Calculated properties

TPSS gives MgBe2N2 in P-3m1 (-1% uniaxial strain along [0001]) a strain energy of 1.261 meV/atom and an axial stress under uniaxial loading (tensile positive) of -3.951 GPa.
PET-OMAD-S (machine-learned potential) predicts that rock-salt ScAs in Fm-3m (+2% biaxial strain in the (001) plane, other dimensions held) has a strain energy of 10.60 meV/atom and a ⟨σ_∥⟩ (tension positive) of 3.974 GPa.
PET-OMat-S (machine-learned potential) predicts that fluorite-type PtGa2 in Fm-3m (+3.38% shear strain between [110] and [001]) has a strain energy of 1.491 meV/atom and a shear stress σ_s of 0.802 GPa.
PBE predicts that ordered Sc0.5Al0.5N in P-4m2 (-1.6% equibiaxial strain in (001)) has a strain energy of 4.064 meV/atom and a ⟨σ_∥⟩ (tension positive) of -3.177 GPa.